Calculations on ScHfIrPd(110) surface in F-43m (9.2 Å film) with r2SCAN meta-GGA (remark: doubtful) yield a density of states within about 0.2 eV of the Fermi level of 0.559 states/eV per atom.

With DFT (PBEsol), we obtain for Rh₃Cu(100) surface in I4/mmm (7.5 Å film) a density of states within about 0.2 eV of the Fermi level of 1.828 states/eV per atom.

With DFT-LDA, we obtain for a film with its surfaces parallel to the (11-20) planes of ScCuO₂ (about 10 Å thick, with In for the outermost Sc) an ionization energy of 4.91 eV.

With DFT (PBEsol), we obtain for Sn₅Ge₄Si in Cm a density of states within about 0.4 eV of the Fermi level of 0.070 states/eV per atom.

With rVV10, we obtain for a nanosheet of AuBi₂F₁₂ in P-1 (1 layer) a mean distance to the nearest neighbour of 2.065 Å, a height between the outermost atoms of 5.278 Å, a lattice constant a of 5.424 Å and a lattice constant b of 8.953 Å.

With r2SCAN meta-GGA, we obtain for FeCu2In4 in Fmmm a density of states within about 0.4 eV of the Fermi level of 0.325 states/eV per atom, a spin polarisation near the Fermi level of -17.46 % and a largest spin moment on one atom of 2.296 μB.

Calculations on Co₂ZnSi in Fm-3m with vdW-DF-cx (remark: doubtful: the average over energy may be far from the value at the Fermi level itself, and can even change the other way) yield a density of states within about 0.2 eV of the Fermi level of 0.690 states/eV per atom.

Calculations on germanium disulfide(010) surface in Fdd2 (15.0 Å film) with HSE06 hybrid DFT yield an electron affinity of 4.25 eV.

Calculations on Au5Ag4Ge in P4/mmm with SevenNet-l3i5 (machine-learned potential) yield a formation energy of -0.02 eV per atom.

Calculations on UTcC₂ in Pnma with optPBE-vdW (remark: doubtful: it includes the strain energy of another functional's geometry) yield a formation energy of -0.31 eV per atom.

With SCAN, we obtain for the Zn_Mg defect in MgLaNi₄ in F-43m (1 in 4) a density of states within about 0.4 eV of the Fermi level of 0.785 states/eV per atom.

Calculations on Hf₃N(11-20) surface in P6₃22 (5.5 Å film) with PET-MAD-S 1.6 (machine-learned potential) yield a surface energy of 2.77 J/m².

Calculations on the Bi_Si defect in wurtz-stannite MgCu₂SiSe₄ (1 in 4) with rMS-RPBEl yield a net spin moment of the cell of 0.981 μB and a largest spin moment on one atom of 0.108 μB.

With r2SCAN+rVV10, we obtain for cesium arsenide in P6₃cm a formation energy of -0.47 eV per atom.

With r2SCAN meta-GGA, we obtain for the neutral V_Si defect (site 9 of 9) in GeSi₉C₂ in Pmm2 (48-atom cell) a mean outward shift of the defect site's first shell of neighbours of -0.350 Å and a largest shift of a host atom of 0.488 Å.

With r2SCAN meta-GGA, we obtain for AgAl₆ in I4/mmm a lattice constant a of 2.860 Å, a lattice constant c of 27.56 Å, a density of 3.974 g/cm³, a mean distance to the nearest neighbour of 2.816 Å and a shortest distance between two atoms of 2.801 Å.

With HSE06 hybrid DFT, we obtain for ZnAg₁₁Nb₄S₁₆ in I-42m a theoretical widest gap near the Fermi level of 1.335 eV, a theoretical gap between filled and empty levels of 0.842 eV and a largest spin moment on one atom of 0.291 μB.

With optB86b-vdW, we obtain for the S_Se defect in KAg₃ZrSe₄ in P-43m (1 in 16) a theoretical widest gap near the Fermi level of 1.047 eV and a theoretical gap between filled and empty levels of 1.047 eV.

With HSE06 hybrid DFT, we obtain for Zn₆S₅Se(10-10) surface in P31m (11.4 Å film) a mean distance to the nearest neighbour of 2.310 Å, a distance between the film's outermost nuclei of 9.924 Å and a shortest distance between two atoms of 2.246 Å.

With r2SCAN meta-GGA, we obtain for the Ag_Mg defect (11-fold site) in Mg₃Pt₂Sn₂ in P6₃/mmc (1 in 18) a substitution energy of 0.47 eV.

Calculations on the (100) surface of V5Ru2 in C2/m (9.3 Å film) with HSE06 hybrid DFT (remark: doubtful: it includes the strain energy of another functional's geometry) yield a surface energy of 3.49 J/m².

With DFT (PBEsol), we obtain for Hf₂Au₃(100) surface in P4/nmm (3.5 Å film) a work function of 4.22 eV.

Calculations on ScV₂Ga₄ in I4/mmm with PET-OMAD-S (machine-learned potential) yield a volume of 15.1 Å³ per atom.

Calculations on Ca₂Co₂CuO₅ in Amm2 with r2SCAN meta-GGA yield a magnetic moment of 0.48 μB per atom.